## AgPS (Pnma), (100) surface, 5.9 Å film
MS-B86bl results
calculated minimum direct band gap: 0.484 eV